Formula & System & Functional & Remark & Segregation energy for the energetically preferred site, interstitial solute in bulk CuAl$_2$ as reference (negative = stable segregation) [eV] \\
\hline
interstitial H at the (112)[1$\bar{1}$0] symmetric tilt grain boundary in θ-CuAl$_2$ & one solute per 0.83 nm² of boundary area & DFT-r2SCAN & not checked against measurements & -0.12 \\